DFT results

At the GGA-PBEsol level, Ag<sub>3</sub>Li<sub>2</sub>NaC<sub>6</sub> in R32 shows a formation energy of 0.47 eV/atom. At the r²SCAN level, W<sub>2</sub>TiZrSi<sub>2</sub> in P4mm shows a density of states within about 0.2 eV of the Fermi level of 0.604 states/eV per atom. At the LAK level, CdKSbBr<sub>3</sub>Cl<sub>3</sub> in P1 shows a calculated band gap of 3.47 eV. According to optB88-vdW, InAuZr in Cmcm (remark: doubtful: it includes the strain energy of another functional's geometry) has an energy relative to the F-43m structure of 68.59 meV/atom. According to r²SCAN, Sb<sub>2</sub>SiO<sub>5</sub> in Cmc2<sub>1</sub> (remark: doubtful: it relaxed to a cell whose proportions differ from the given one's by over 8%) has a formation energy of -1.95 eV/atom. At the GGA-PBEsol level, Ba2SrRuO6 in I4/m (-1% biaxial strain in the (001) plane) (remark: not the ground state) shows a net magnetic moment of 0.20 μB/atom. According to PBEsol+D3, Ca2SiF8 in C2/m has a volume of 12.1 Å³/atom. According to r²SCAN, AgYBaSTe<sub>2</sub> in Cmcm has a hole mass (harmonic mean over directions) of 0.373 m_e, a shear modulus (Hill average) of 26.42 GPa, a Young's modulus (Hill average) of 66.18 GPa, a highest zone-centre vibration of the computed cell of 231.5 cm⁻¹, a Poisson's ratio (Hill average) of 0.253 and a longitudinal speed of sound in a polycrystal of 3.707 km/s. At the GGA-PBEsol level, In<sub>2</sub>Na<sub>2</sub>Se<sub>3</sub>Te in C2 shows a volume of 31.6 Å³/atom. According to r²SCAN, B<sub>2</sub>AlInPAs<sub>3</sub> in Cm has a hole mass (harmonic mean over directions) of 0.228 m_e, a highest zone-centre vibration of the computed cell of 668.4 cm⁻¹ and an energy of mixing from B2Al2PAs3 and B2In2PAs3 in the Cm structure of 4.802 meV/atom. At the LDA level, TaSrP<sub>2</sub>O<sub>8</sub> in C2/m (+2% biaxial strain in the (001) plane) shows a calculated band gap of 0.00 eV. At the GGA-PBEsol level, Cs2ZrBr5I in I4mm (+1.6% biaxial strain in the (100) plane) shows a volume of 37.4 Å³/atom. According to optB88-vdW, Ba3MgO in Pm-3m has a lowest optical phonon at the zone centre (negative if imaginary) of 45.45 cm⁻¹. According to HISS, Ta<sub>2</sub>GeSi<sub>3</sub> in P4/nmm has a density of states within about 0.4 eV of the Fermi level of 0.219 states/eV per atom. At the r²SCAN level, Ir2SbAsSe2 in P21 (-2.25% uniaxial strain along [001]) shows a lowest optical phonon at the zone centre (negative if imaginary) of 109.1 cm⁻¹, a mean electronic relative permittivity of 15.66 and a long-wavelength refractive index (mean over directions) of 3.958. According to HSE06+D3, MoCl<sub>6</sub> in P-31m (at 1 GPa) has a volume of 24.6 Å³/atom.